an SnS-type monolayer of PbSnSeTe (Sn and Te above, Pb and Se below), relaxed from a polar start by r2SCAN+rVV10 (remark: not checked against measurements) -> d(Pb–Te) for 5-fold coordinated Pb 2.97 Å, shortest Pb–Se interatomic distance for Pb with 5 neighbours 3.03 Å, longest Pb–Se bond length (5-fold coordinated Pb) 3.28 Å, d(Sn–Se) for 5-fold coordinated Sn 2.70 Å, shortest Sn–Te interatomic distance for Sn with 5 neighbours 3.10 Å, longest Sn–Te bond length (5-fold coordinated Sn) 3.23 Å